barium zirconate (BaZrO₃) in Pm3̄m (cubic perovskite structure, stretched along [100] with the remaining stresses relaxed to zero) was studied in r²SCAN, where its dilatation at 1% applied strain in tension equals 0.6 % and its dilatation at 2.5% applied strain in tension equals 1.5 %.